Calculated properties

According to HSE06 on r2SCAN+rVV10 geometries, a bilayer of MoSSe (Se-Mo-S from the bottom) on MoSSe (S-Mo-Se from the bottom) in AbA BcB stacking (at -2% biaxial strain, sites lettered from the bottom, anions in capitals) (remark: not checked against measurements) has a splitting between the two highest valence bands at K of 34 meV and an interlayer electrostatic potential difference (top minus bottom, averaged over each layer's atoms) of -26.2 mV.